Simulation summary

MoWPt8 (space group P4/m) by EAM (force field) -> shear modulus (Hill average) 43.13 GPa, Young's modulus (Hill average) 121.8 GPa, highest zone-centre vibration of the computed cell 169.0 cm⁻¹, energy of mixing from MoPt4 and WPt4 in the I4/m structure -0.462 meV/atom, Poisson's ratio (Hill average) 0.412, longitudinal speed of sound in a polycrystal 3.819 km/s